Computed values

| Compound | Space group | Case | Functional | Surface energy σ [J/m^2] |
|---|---|---|---|---|
| LaPtAl3 intermetallic | I4mm, no. 107 | (103)-oriented surface | r2SCAN meta-GGA | 1.4 |
| erbium silver telluride ErAgTe2 | P-421m, no. 113 | (001)-oriented surface | r2SCAN meta-GGA | 0.4 |